Calculated properties

- CsCl-type SmTl(110), SmTl-terminated, with SmTl beneath: DFT (r2SCAN) outer atoms move out from slab middle (Tl) 0.08 Å, outer atoms move out from slab middle (Sm) 0.07 Å
- AgBi$_2$F$_{12}$(101) in P$\bar{1}$, triclinic, F-terminated, with F and F beneath: r²SCAN+rVV10 outer atoms move out from slab middle (F) -0.03 Å